Computed values

Q: What does the study of adsorption in HSE06 (starting from r2SCAN's structures) give for KNb$_8$O$_{14}$(011) surface (space group P2/m)?
A: The adsorption energy of CO by HSE06 is -0.93 eV.